Ba1 O5 Ti2 (C2, No. 5)
functional: r²SCAN
remark: signs depend on the cell's orientation
lattice contribution to the linear electro-optic coefficient r43: -10.2 pm/V
lattice contribution to the linear electro-optic coefficient r22: -8.14 pm/V
lattice contribution to the linear electro-optic coefficient r61: -3.06 pm/V
lattice contribution to the linear electro-optic coefficient r41: -2.83 pm/V
lattice contribution to the linear electro-optic coefficient r12: -2.37 pm/V
lattice contribution to the linear electro-optic coefficient r32: -2.17 pm/V

Cu2Al2Te3Se (C2)
functional: r2SCAN and r2SCAN+rVV10
remark: signs depend on the cell's orientation
lattice contribution to the linear electro-optic coefficient r43: -0.37 pm/V
lattice contribution to the linear electro-optic coefficient r32: -0.31 pm/V
lattice contribution to the linear electro-optic coefficient r63: -0.29 pm/V
lattice contribution to the linear electro-optic coefficient r52: -0.23 pm/V
lattice contribution to the linear electro-optic coefficient r41: -0.17 pm/V
lattice contribution to the linear electro-optic coefficient r12: 0.34 pm/V

iodargyrite (AgI)
functional: r2SCAN and r2SCAN+rVV10
remark: signs depend on the cell's orientation
lattice contribution to the linear electro-optic coefficient r33: -3.41 pm/V
lattice contribution to the linear electro-optic coefficient r13: 1.84 pm/V
lattice contribution to the linear electro-optic coefficient r51: 1.64 pm/V

Ag2 Ba1 Ge1 S3 Te1 (P1, No. 1)
functional: r2SCAN and r2SCAN+rVV10
remark: signs depend on the cell's orientation
lattice contribution to the linear electro-optic coefficient r53: -7.80 pm/V
lattice contribution to the linear electro-optic coefficient r43: -5.06 pm/V
lattice contribution to the linear electro-optic coefficient r13: 3.63 pm/V
lattice contribution to the linear electro-optic coefficient r23: -2.26 pm/V
lattice contribution to the linear electro-optic coefficient r62: -2.61 pm/V
lattice contribution to the linear electro-optic coefficient r33: 2.01 pm/V

Al5 As2 P1 Se3 (Pmm2, No. 25)
functional: r²SCAN
remark: signs depend on the cell's orientation
lattice contribution to the linear electro-optic coefficient r51: -0.19 pm/V
lattice contribution to the linear electro-optic coefficient r23: 0.44 pm/V
lattice contribution to the linear electro-optic coefficient r42: 0.44 pm/V
lattice contribution to the linear electro-optic coefficient r13: -0.40 pm/V
lattice contribution to the linear electro-optic coefficient r33: 0.01 pm/V

BaSrMgAsP (Cmc21)
functional: r2SCAN and r2SCAN+rVV10
remark: signs depend on the cell's orientation
lattice contribution to the linear electro-optic coefficient r33: 1.80 pm/V
lattice contribution to the linear electro-optic coefficient r42: -1.52 pm/V
lattice contribution to the linear electro-optic coefficient r23: -1.42 pm/V
lattice contribution to the linear electro-optic coefficient r13: -1.31 pm/V
lattice contribution to the linear electro-optic coefficient r51: -0.64 pm/V

Na3 O3 Sb1 (I-43m, No. 217)
functional: r²SCAN
remark: signs depend on the cell's orientation
lattice contribution to the linear electro-optic coefficient r41: 0.30 pm/V

Tm(HCO2)3 (R3m, No. 160)
functional: r²SCAN
remark: signs depend on the cell's orientation
lattice contribution to the linear electro-optic coefficient r22: -1.36 pm/V
lattice contribution to the linear electro-optic coefficient r51: -1.30 pm/V
lattice contribution to the linear electro-optic coefficient r33: 0.86 pm/V
lattice contribution to the linear electro-optic coefficient r13: -0.78 pm/V